Calculated properties

A neutral selenium monovacancy (site 1 of 2) in Pd$_3$Se$_4$ (R-3m) (supercell of 28 atoms, under palladium-rich conditions) was studied in rVV10, where its defect formation energy equals 1.03 eV. pyrochlore Sc$_2$Si$_2$O$_7$ (Fd-3m) was studied in DFT-r2SCAN (remark: doubtful: two programs disagree under PBEsol), where its extinction coefficient k at 193 nm equals 0.998. Within GLLB-SC, a nanosheet of CdGeBr$_4$ (C2/m) (2 monolayers) is found to have a calculated energy gap of 3.95 eV. Within DFT-PBEsol, the (110) facet of ZnNiCoGe (F-43m) (t$_{film}$ = 4.0 Å) is found to have a work function of 4.68 eV. Within DFT-r2SCAN, La$_3$NTeSe (P2$_1$/m) is found to have a density of states within about 0.4 eV of the Fermi energy of 0.456 states/eV per atom. Within vdW-DF-cx, the (110) facet of Al$_3$Zn$_2$Y$_3$ (Cmcm) (t$_{film}$ = 8.1 Å) is found to have a work function of 2.68 eV. A neutral lead monovacancy (site 3 of 3) in SnPb$_3$S$_4$ (P2$_1$/m) (32-atom supercell) was studied in r2SCAN+rVV10, where its calculated max. energy gap near E$_F$ equals 0.607 eV and its calculated energy separation between the highest filled and lowest empty states equals 0.607 eV. Within r2SCAN+rVV10, CaLa2Ni4Ga2 (C2/m) is found to have a density of states within about 0.4 eV of the Fermi energy of 0.625 states/eV per atom. Within DFT-HSE06, the (100) facet of Al$_4$GaP$_2$As$_3$ (I-4m2) (t$_{film}$ = 7.9 Å) is found to have a surface energy σ of 0.84 J m⁻². An aluminum atom occupying a cadmium lattice site in SnCdPb$_2$Se$_4$ (P2/m) (1/4 substitution) was studied in DFT-r2SCAN, where its substitutional energy equals 0.49 eV. Within r2SCAN+SOC, the (110) facet of AgZrHf (P4/mmm) (t$_{film}$ = 9.0 Å) is found to have a density of states within about 0.2 eV of the Fermi energy of 1.206 states/eV per atom. Within PET-OMAD-S (machine-learned potential), the neutral hydrogen interstitial in PdPtLa$_2$P$_2$ (P-6m2) (24-atom cell, μ$_i$ = μ$_i$(pure element)) is found to have a defect formation energy of -0.05 eV.